DFT results

Crystal; Symmetry; System; Theory; Mean distance to the nearest neighbour [Å]; Mean distance from the Rb site to its 14 nearest neighbours [Å]
HfNa2Rb2Te4; C222, orthorhombic; fixed Cs2Na2HfTe4 cell; r2SCAN; 3.067; 4.379